Simulation summary

According to r²SCAN, Y2Nb2GeSi (space group P4mm, tetragonal) has an average interband ε₂ between 800 and 2500 nm of 18.

At the r2SCAN+rVV10 level, LaAg2SnSe4 (space group P2/m, monoclinic) shows an average interband ε₂ between 800 and 2500 nm of 4.0.

According to r²SCAN, HfNiPtZn (space group I-4m2, tetragonal) has an average interband ε₂ between 800 and 2500 nm of 37.

At the r²SCAN level, TaV4Fe5 (space group P4/mmm, tetragonal) shows an average interband ε₂ between 800 and 2500 nm of 37.

At the r²SCAN level, La2RhCu3As4 (space group P-4m2, tetragonal) shows an average interband ε₂ between 800 and 2500 nm of 27.

At the r²SCAN level, YNiAl5 (space group P4/mmm) shows an average interband ε₂ between 800 and 2500 nm of 19.

According to r²SCAN, Hf2CSb (space group R-3m, rhombohedral) has an average interband ε₂ between 800 and 2500 nm of 31.

According to r²SCAN, Sc3Cu2Ga (space group P-3m1, trigonal) has an average interband ε₂ between 800 and 2500 nm of 15.